Task: estimate the DFT-HSE06 result for Sc3BO6 (Pnma).
Answer: net magnetization 0.00 Bohr magnetons per atom

Task: estimate the DFT-HSE06 result for TlMn15S15Cl (R3m).
Answer: net magnetization 0.16 Bohr magnetons per atom

Task: estimate the r2SCAN+rVV10 result for Cu3Li3P4W (P-43m).
Answer: net magnetization 0.00 Bohr magnetons per atom

Task: estimate the DFT-r2SCAN result for K2Te2Zn (Ibam).
Answer: net magnetization 0.00 Bohr magnetons per atom

Task: estimate the r2SCANh result for Mg15BeSn16P32 (P-4).
Answer: net magnetization 0.00 Bohr magnetons per atom

Task: estimate the r2SCAN+rVV10 result for AlInTe2 (I4/mcm).
Answer: net magnetization 0.00 Bohr magnetons per atom

Task: estimate the DFT-r2SCAN result for LiMg22Tb6 (Fm-3m) (remark: 4f moments left out).
Answer: net magnetization 0.00 Bohr magnetons per atom

Task: estimate the r2SCAN+rVV10 result for F7KMg2Rb2 (I4/mmm).
Answer: net magnetization 0.00 Bohr magnetons per atom